First-principles data

orthorhombic Zn$_{10}$YCa in Pmmm by r²SCAN -> modulus of elasticity in shear 53 GPa, Young modulus 131 GPa